DFT results

CaP4 [P2_1/c, No. 14] was studied in vdW-DF3-opt2, where its electron effective mass equals 0.71 m_e.
In experiments on HgSe (F-43m), the electron mass is 0.03 m_e (density-of-states). HgSe [Pnma, No. 62] was studied in rev-vdW-DF2, where its electron effective mass equals 0.25 m_e.